Calculated properties

## Nb$_2$S (space group P6$_3$/mmc)
r²SCAN+D4 results
net magnetization: 0.00 Bohr magnetons per atom

## BiSbClF$_7$ (space group P$\bar{1}$)
HSE06 results
net magnetization: 0.00 Bohr magnetons per atom

## Zn$_2$SiS$_4$ (space group C222$_1$)
HSEsol results
net magnetization: 0.00 Bohr magnetons per atom

## Mg17Sb4Te11 (space group Imm2)
r²SCAN+rVV10 results
net magnetization: 0.00 Bohr magnetons per atom

## Cu3Cr2IrO6 (space group C2/m)
r2SCAN results
remark: the magnetic order is undecided
net magnetization: 0.00 Bohr magnetons per atom

## Sr$_7$Cu$_6$Ti$_6$O$_{17}$S$_6$ (space group Immm)
r²SCAN+U results
net magnetization: 0.00 Bohr magnetons per atom

## orthorhombic scandium tungstate
HSE06 results
net magnetization: 0.00 Bohr magnetons per atom

## MnFe$_6$Al$_3$ (space group P2$_1$/m)
r2SCAN results
net magnetization: 1.78 Bohr magnetons per atom

## Zn$_3$SbTe$_2$ (space group Cc)
r²SCAN+rVV10 results
net magnetization: 0.00 Bohr magnetons per atom

## HfFeAl (space group Imma)
r2SCAN results
net magnetization: 0.47 Bohr magnetons per atom

## ditungsten nitride (space group P6$_3$/mmc)
r2SCAN results
net magnetization: 0.00 Bohr magnetons per atom

## AgOsO$_3$ (space group F$\bar{4}$3m)
r2SCAN results
net magnetization: 0.00 Bohr magnetons per atom

## Nb$_2$S$_3$ (space group P6$_3$/mmc)
r2SCAN results
net magnetization: 0.00 Bohr magnetons per atom

## CsZr$_2$(AsO$_4$)$_3$ (space group P2$_1$3)
r2SCAN results
net magnetization: 0.00 Bohr magnetons per atom

## W$_3$NiB$_3$ (space group Cmcm)
r2SCAN results
net magnetization: 0.00 Bohr magnetons per atom

## Cd9In14GeS32 (space group C2/m)
r2SCAN results
net magnetization: 0.00 Bohr magnetons per atom